Computed values

## Co6 cluster adsorbed on the clean ($\bar{1}$11) surface of monoclinic HfO$_2$, lowest-energy structure found, unreacted with the surface
DFT (PBEsol) results
remark: the same calculation in r2SCAN+rVV10 missed its lab check; a cluster changed between flat and heaped in this method; the flat form isn't level
per-atom energy with the bulk metal as zero: 1.85 eV
E$_b$/n relative to isolated gas-phase atoms (positive = bound): 3.97 eV
fragmentation energy, N → 4 + 2 atoms, both fragments adsorbed: 2.53 eV
fragmentation energy, N → 3 + 3 atoms, both fragments adsorbed: 2.62 eV

## pristine Ru(0001), reaction Ru(tmm)(CO)3 → C7H5O3Ru* + H* (by C-H scission; Ru(tmm)(CO)3 = tricarbonyl(trimethylenemethane)ruthenium) at a full inhibitor layer of acetic acid (bound by AcOH → C2H3O2* + ½ H2; 7.6 per nm²), less one molecule per cell,, 10 Pa gas pressure, 1.57 nm² cell
transition-state theory on r2SCAN+rVV10 results
remark: not checked against measurements; assumes that the H is carried off; with estimated vibrations
log10(net TOF / s⁻¹) at 150 °C, without competing reactions: -18.6
log10(net TOF / s⁻¹) at 250 °C, without competing reactions: -15.3
log10(net TOF / s⁻¹) at 350 °C, without competing reactions: -13.0